| crystal | space group | case | method | remark | result |
|---|---|---|---|---|---|
| cubic BAs | F-43m | Be on B's site next to interstitial H, charge 0, Cs symmetry, local vibrational mode: the 2nd highest of 5, mainly a stretch of As-H | HSE06 at r²SCAN's lattice | - | harmonic frequency calculated in the 64-atom host supercell with one k-point 1254 cm^-1 |
| a shorted capacitor of polar (Pca21) Hf0.5Zr0.5O2 (001) between Mo(110) electrodes | - | 8 cation planes thick, ordered alloy, bcc Mo strained to fit the film, abrupt single-domain model, polarization counted from cubic fluorite, with Nb in place of all the outermost cations and 1/2 O added for each outermost cation at its top interface, at the top electrode | PBEsol on r²SCAN+rVV10 geometries | the same calculation in r2SCAN+rVV10 missed its lab check; includes any change in the interface's bonding | change in electron barrier height on polarisation reversal (pointing away from the electrode minus towards it) 0.31 eV |
| Ni(CO)2 adsorbed on Al-terminated NiAl(100) | - | - | RPBE//rev-vdW-DF2 | the same calculation in rev-vdW-DF2 missed its lab check | ΔEf [Ni(s), CH4(g), H2O(g), H2(g) reference] 2.18 eV |
| aqueous-phase attack of the H2PO4⁻ ion that cleaves the Si–N bond of SiH(OH)2-NHSiH3 (a cluster representing silicon nitride) | - | 3 additional explicit water molecules, 1 M etchant, associative pathway, not the lowest path found | r²SCAN-D4/SMD//B3LYP-D4 | this method missed its lab check; rough, as a constrained structure stands in for a saddle; ωB97M-V's Si-N barriers are far below those from measured etch rates | maximum Gibbs energy rise from the reactants or any minimum to a later transition state at 25 °C 60.0 kJ mol⁻¹ |
| unsupported (110) slab of rutile GeO2 (space group P42/mnm) containing 6 cation layers | - | p(2×1), clean surfaces, 2 Y on Ge sites plus 1 O vacancy per 36 Å², dopants one cation layer below the surface | one-shot HSE06 on r²SCAN+rVV10 orbitals and geometries | not checked against measurements | solution energy (taking up bixbyite Y2O3 and giving off rutile GeO2) 1.131 eV per Y |
| aqueous Ge(OH)3-SiH3 + HF + H3O⁺ reaction (Ge–Si cleavage, SiGe cluster model) | - | associative alternative to the most favorable pathway found, 1 M etchant as a preformed complex, 3 added explicit waters | ωB97M-V/C-PCM//B3LYP-D4 | this method missed its lab check; ωB97M-V's barriers for Ge and SiGe are far above those from measured etch rates | maximum Gibbs energy rise from the reactants or any minimum to a later transition state at 25 °C 231.3 kJ mol⁻¹ |
| clean anatase TiO2(101) | - | F atom (bonded to C; one of 3 alike) of intact adsorbed CF3COOH, areal coverage of 0.86 per square nanometer | r²SCAN on r²SCAN+rVV10 geometries | - | initial-state Bader charge of F (no core hole) -0.66 e; Bader charge on F in the core-hole state, including the charge of the hole 0.08 e; adsorbate's uptake of Bader electrons in response to core ionisation (overstates the charge transfer) 0.09 |
| Ge4Se3S | P-1 | vanadium atom occupying a Ge lattice site, ordered alloy phase, 2i site with 1 S and 2 Se in the first coordination shell, ⟨d⟩ = 2.53 Å, atoms exchanged with pure-element reservoirs | hybrid DFT (HSE06) | a hybrid suits this metal reservoir poorly; not checked against measurements | E_form (EF at midgap) -1.66 eV; favoured charge state with the Fermi energy at the middle of the band gap 0.00 e; E_f(q = 0, EF = E_VBM) -1.66 eV |
| reaction AlH(hfac)* → Al(hfac)* + H* on Ir(111) | - | hfac: hexafluoroacetylacetonate | harmonic transition-state theory on r²SCAN+rVV10//rev-vdW-DF2 | the same calculation in rev-vdW-DF2 missed its lab check on barriers; no saddle was found on the path | 300 °C reverse rate constant per site at unit coverages, log10(k/s⁻¹) 13.1 |
| the reaction Ni(CO)* → Ni* + CO* on Al-terminated Ni2Al3(10-11) | - | - | optB88-vdW//rev-vdW-DF2 | this method puts whole depositions too far uphill | reaction energy with each species adsorbed separately 0.42 eV |
| MgZn7Se8 | F-43m | F atom occupying a Se lattice site, site 16e of an ordered alloy, neighbours 3×Zn and 1×Mg, ⟨d⟩ = 2.47 Å | hybrid DFT (HSE06) | this method missed its lab check | maximum stable charge state 1 e; lowest stable charge state -1 e |
| CuBe | Pm-3m | in tension along [111], other stresses relaxed | DFT (r2SCAN) | past the first instability in r2SCAN | transverse strain ε⊥ orthogonal to [1-10] and the load under an applied tensile strain of 27.5% -5.1 %; transverse strain ε⊥ orthogonal to [1-10] and the load under an applied tensile strain of 30% -5.7 % |
| amorphous Ga-Zn oxide (Ga:Zn = 1:5) | - | Zn atom (bonded to 4 O; 3.42 Å from the defect) at an O vacancy with one H 2.3 Å away (charge -1; as H on metal; the missing O was bonded to 2 Ga and 1 Zn; the metals nearest to the vacant site are Ga at 1.6 Å, Ga at 1.8 Å, Zn at 2.5 Å, Zn at 2.9 Å and Zn at 3.3 Å) | LAK on r²SCAN geometries | such values missed their lab check; a learned potential made the glass; metals trap two of the electrons, and in HSE06 such forms are almost never as stable as charge +1 | ⁶⁷Zn C_Q 26.5 MHz |
| β-Si3N4 | - | C atom occupying a Si lattice site, total spin moment of 0 μB in the -2 charge state and 1 μB in the -3 charge state | HISS | one charge is never the lowest (negative U) | generalized coordinate change ΔQ, charge states -2/-3 5.60 amu^½ Å; maximum atomic displacement between charge states -2 and -3 0.89 Å |
| the reaction Hacac* → acac* + H* on Al/Cu-terminated θ-CuAl2(101) | - | Hacac: acetylacetone (enol), acac: acetylacetonate | rev-vdW-DF2 | not checked against measurements | reaction energy with each species adsorbed separately -0.96 eV |
| clean W(110) | - | C atom (bonded to 3 H and N; one of 2 alike) of intact adsorbed HNMe2, areal coverage of 0.88 per square nanometer | PBEsol ΔSCF on r²SCAN+rVV10 geometries | not checked against measurements | core-level C 1s binding-energy shift (relative to C bonded to 3 H and N in gaseous HNMe2, after adding the adsorbate-free surface's work function) -0.81 eV |